DFT results

With DFT-r2SCAN, we obtain for YUO4 (space group I4_1/amd) a formation energy per atom of -3.76 eV per atom. Calculations on IrF3 (space group R-3c) (non-spin-polarized) with DFT-r2SCAN yield a calculated band gap E_g of 1.66 eV. With DFT-r2SCAN, we obtain for GdPt5B2 (space group C2/m) a formation energy per atom of -0.61 eV per atom. Calculations on LiTbO2 (space group P1) with DFT-r2SCAN yield a ρ of 6.25 g cm⁻³. Calculations on BeCo2S4 (space group Fd-3m) with DFT-PBE yield a net magnetization of 0.00 μ_B/atom. Calculations on InGaSe3 (space group Cc) with GW (G0W0 from r²SCAN) yield a calculated band gap E_g of 2.03 eV. Calculations on K2CO3 (space group Pmmn) (temperature: 1200) with PET-MAD, by heating in classical dynamics yield a T_s (first symmetry-changing transition of the MD-averaged structure, universal ML potential) of 712 K. Calculations on TiTaWO6 (space group P1) with r²SCAN+U yield a ρ of 8.49 g cm⁻³ and an energy relative to the most stable decomposition products of 72 meV atom⁻¹. Calculations on Ta3Os (space group P4/mmm) with DFT-r2SCAN yield a ρ of 18.02 g cm⁻³, an energy relative to the most stable decomposition products of 55 meV atom⁻¹, an atomization energy per atom of 8.32 eV per atom and a density of states at the Fermi level of 0.34 per eV per atom. Calculations on CsBa2Br5 (space group I4/mcm) with r²SCAN+rVV10 yield a net magnetization of 0.00 μ_B/atom. Calculations on CaMn4O8 (space group C2/m) with r²SCANh yield a formation energy per atom of -2.22 eV per atom. With DFT-r2SCAN, we obtain for La8Bi3I8 (space group P-3m1) a formation energy per atom of -1.46 eV per atom.